Within LAK ΔSCF on r2SCAN geometries, an O atom (of a hydroxyl; neighbours Zn at 1.98 Å (which has 3 O), In at 2.30 Å (6 O), Zn at 2.40 Å (5 O); H at 0.991 Å; 0.99 Å from the defect) at interstitial H (charge -1; as a hydroxyl; nearest metals Zn at 2.3 Å, In at 2.5 Å, Zn at 2.5 Å, Zn at 2.7 Å and In at 3.0 Å) in non-crystalline In-Zn oxide of metal composition In:Zn = 1:1 (remark: a learned potential made the glass; it may ionize in a larger cell; metals trap two of the electrons, and in HSE06 such forms are almost never as stable as charge +1; includes a lasting rearrangement of the glass; without the cell's charged background, about 0.2 eV higher per unit of positive charge) is found to have an O 1s binding energy relative to the average for oxygen in the defect-free film of 0.60 eV.